Computed values

With revPBE, we obtain for a (11-20)-oriented CaCN2 surface (R-3m) (thickness t = 3.7 Å) a theoretical minimum direct band gap of 3.615 eV.
Calculations on a (11-20)-oriented LiNbO3-type ZnGeO3 surface (thickness t = 5.0 Å) with PBEsol+D3 yield a theoretical minimum direct band gap of 1.293 eV.
With PBE, we obtain for HfTiO4 (P21212) a theoretical minimum direct band gap of 2.717 eV.
Calculations on the (100) facet of sodium zinc phosphide NaZnP (P4/nmm) (thickness t = 12.0 Å) with PBE+D3(BJ) yield a theoretical minimum direct band gap of 0.784 eV.
Calculations on α-quartz GeO2 (P3221) with LDA yield a theoretical minimum direct band gap of 3.131 eV. As measured, it has a band gap of 6.6 eV (hexagonal, quartz type).
With PBEsol, we obtain for a thin (100)-oriented layer of gallium oxide Ga2O3 (thickness of about 12 Å, with substitution of the outermost Ga by Al) a theoretical minimum direct band gap of 2.548 eV.
With HSE06@PBE, we obtain for a (110)-oriented ordered Ge0.25Si0.75 surface (Cmcm) (slab thickness 12.7 Å, H-passivated) a theoretical minimum direct band gap of 1.598 eV.
Calculations on ordered MoS0.5SeTe0.5 (P21/m) with HSE06@PBE yield a theoretical minimum direct band gap of 1.761 eV.